Calculated properties

Formula & Symmetry & Theory & Remark & Energy of mixing from SrTiO3 and BaTiO3 in the Pm-3m structure [meV/atom] \\
\hline
cubic ordered Ba0.5Sr0.5TiO3 & Fm-3m & PBEsol & doubtful: the cell and its end members may not have kept one structure & 7.839 \\